Simulation summary

According to PBEsol ΔSCF on r²SCAN+rVV10 geometries, a surface O atom (bonded to Si, and to P of the adsorbate; 0.6 Å below the adsorbate-free surface's top heavy atom; one of 2 alike) beside the adsorbed product of the step O-H* + O-POCl2* → (O)2POCl* + HCl (earlier: POCl3 binds at O-H and loses Cl as HCl) on OH-terminated amorphous SiO₂ (4.1 OH nm⁻²) (adsorption density 0.69 nm⁻²) (remark: its lab check passed, but had no case like this; one small patch, and a learned potential made the glass; the surface is metastable, as it has a lower form; the product may have lower forms) has a core-level O 1s binding energy (from the vacuum level of the adsorbate-free surface, calibrated to one measured line) of 539.27 eV and a core-level O 1s binding-energy shift (relative to the substrate's own line) of 1.11 eV. According to r²SCAN ΔSCF on r²SCAN+rVV10 geometries, a surface O atom (bonded to H and Zn, and to Al of the adsorbate; donating an H bond to O; 0.1 Å above the adsorbate-free surface's top heavy atom) beside the adsorbed product of the step O-H* + AlCl3 → O-AlCl2* + HCl on hydroxylated wurtzite ZnO(10-10), with 3.0 terminal OH, 3.0 bridging OH and 3.0 H2O per nm² (coverage 0.75 per nm²) (remark: its lab check passed, but had no case like this; the product may have lower forms) has a core-level O 1s binding energy (from the vacuum level of the adsorbate-free surface, calibrated to one measured line) of 536.33 eV, a core-level O 1s binding-energy shift (relative to the substrate's own line) of 1.37 eV, an initial-state part of the O 1s shift (relative to the substrate's own line) of 0.02 eV and a final-state (screening) part of the O 1s shift (relative to the substrate's own line) of 1.35 eV. At the r²SCAN ΔSCF on r²SCAN+rVV10 geometries level, a surface O atom (bonded to H and Hf, and to Mo of the adsorbate; accepting an H bond from O; 0.3 Å below the adsorbate-free surface's top heavy atom) beside intact adsorbed MoF6 on hydroxylated monoclinic HfO2(-111), with 2.3 terminal OH, 2.3 bridging OH and 2.3 H2O per nm² (coverage 0.76 per nm²) (remark: its lab check passed, but had no case like this; a bond of the surface opens) shows a core-level O 1s binding energy (from the vacuum level of the adsorbate-free surface, calibrated to one measured line) of 537.16 eV, a core-level O 1s binding-energy shift (relative to the substrate's own line) of 2.42 eV, an initial-state part of the O 1s shift (relative to the substrate's own line) of 1.85 eV and a final-state (screening) part of the O 1s shift (relative to the substrate's own line) of 0.57 eV. At the PBEsol ΔSCF on r²SCAN+rVV10 geometries level, an O atom (bonded to C and Hf; O-C 1.42 Å, O-Hf 1.94 Å) of intact adsorbed Hf(OtBu)4 on OH-terminated amorphous Al₂O₃ (7.2 OH nm⁻²) (adsorption density 0.45 nm⁻²) (remark: its lab check passed, but had no case like this; one small patch, and a learned potential made the glass; the surface is metastable, as it has a lower form; partly dissociated, with a bond stretched by over 18%; a bond of the surface opens) shows a core-level O 1s binding energy (from the vacuum level of the adsorbate-free surface, calibrated to one measured line) of 536.10 eV and a core-level O 1s binding-energy shift (relative to the substrate's own line) of 0.06 eV. At the PBEsol ΔSCF on r²SCAN+rVV10 geometries level, an O atom (bonded to C) of intact adsorbed CO on hydroxylated m-ZrO₂(1̄11) slab with 4.5 bridge-bonded OH per nm² of surface (adsorption density 0.75 nm⁻²) (remark: its lab check passed, but had no case like this; less sure, as electrons probably drifted into a level that the hole pulls down) shows a core-level O 1s binding energy (from the vacuum level of the adsorbate-free surface, calibrated to one measured line) of 540.10 eV and a core-level O 1s binding-energy shift (relative to the substrate's own line) of 5.27 eV.